Simulation summary

DFT (PBEsol) run on Bi, (11-20) film, about 9 Å thick, with Ge for the outermost Bi finished: electron work function = 4.4 eV
DFT (PBEsol) run on orthorhombic TiTaAl4 (Amm2), (010) surface, 7.8 Å slab finished: electron work function = 4.4 eV
DFT-LDA run on cubic InGa (Pm-3m), (110) surface, 7.5 Å slab finished: electron work function = 4.3 eV
vdW-DF-cx run on P2-NaCoO2 (P63/mmc), (11-20) surface, 5.9 Å film finished: electron work function = 3.0 eV
DFT (PBEsol) run on InAl6, thin (100)-oriented layer, thickness ≈ 14 Å, indexed as {221} in the underlying cubic cell, Ga substituted for the outermost Al finished: electron work function = 4.1 eV
DFT (PBEsol) run on AlCu, thin (100)-oriented layer, ~11 Å thick, outermost Al replaced by Sn finished: electron work function = 4.2 eV
DFT (r2SCAN) run on Ge2C3 (R3m), sheet, 1 layer (remark: doubtful) finished: electron work function = 4.7 eV
DFT-LDA run on MoCu2Al (P4/mmm), (110) surface, 3.9 Å film finished: electron work function = 4.6 eV